Computed values

[DFT (r2SCAN)] EuLiP4O12 in C2/c: magnetization M = 0.3 μ_B/atom
[DFT (r2SCAN)] LaMgMnGe2 in I-4m2: magnetization M = 0.7 μ_B/atom
[r2SCAN+U] V3LiO6 in P1: magnetization M = 0.0 μ_B/atom
[DFT (r2SCAN)] RuLa2Ba4SbO12 in C2/m: magnetization M = 0.0 μ_B/atom
[DFT (r2SCAN)] AgPd3 in I4/mmm: magnetization M = 0.2 μ_B/atom
[r2SCAN+U] Cu3KCl6 in C2/m: magnetization M = 0.0 μ_B/atom
[r2SCAN+U+rVV10] NiKBr3 in Pnma: magnetization M = 0.0 μ_B/atom
[DFT (r2SCAN)] CuOsF7 in Imma: magnetization M = 0.0 μ_B/atom
[DFT (r2SCAN)] Re2Yb2SrBa3O12 in Cm: magnetization M = 0.1 μ_B/atom
[DFT (r2SCAN)] IrRbF6 in P-1: magnetization M = 0.0 μ_B/atom
[DFT (r2SCAN)] Np2N in P-3m1: magnetization M = 0.0 μ_B/atom
[r2SCAN+rVV10] OsCuBr6 in C2/m: magnetization M = 0.0 μ_B/atom
[r2SCAN+U] ordered Cu2Br0.5Cl2.5 in Pmmn: magnetization M = 0.2 μ_B/atom
[DFT (r2SCAN)] Cr9Cu3Se16 in R3m: magnetization M = 0.9 μ_B/atom
[DFT (r2SCAN)] TcNpBaO6 in P312: magnetization M = 0.0 μ_B/atom
[r2SCAN+rVV10] Pu2H2Br3Cl in P3m1: magnetization M = 0.0 μ_B/atom
[r2SCAN+U] Mn2LaSrO6 in Imm2: magnetization M = 0.7 μ_B/atom
[DFT (r2SCAN)] NiBiSe in P213: magnetization M = 0.0 μ_B/atom
[r2SCAN+U] Fe4YBaO7 in P21: magnetization M = 0.1 μ_B/atom
[r2SCAN+rVV10] CuSO4·H2O in P-1: magnetization M = 0.0 μ_B/atom
[DFT (r2SCAN)] Fe2Si in P-62m: magnetization M = 1.4 μ_B/atom
[DFT (r2SCAN)] Al4Co5Si in P4/mmm: magnetization M = 0.2 μ_B/atom
[r2SCAN+U] Mn4Sr7O15 in P21/c: magnetization M = 0.0 μ_B/atom
[DFT (r2SCAN)] In4Ag2Sc3 in C2/m: magnetization M = 0.2 μ_B/atom